- Rh-Cu compound RhCu5 [R32], neutral vacancy on the Cu sublattice (V(Cu)) (next to 10 Cu and 2 Rh), 24-site supercell: r2SCAN DOS near E_F (about ±0.4 eV) 0.511 states/eV per atom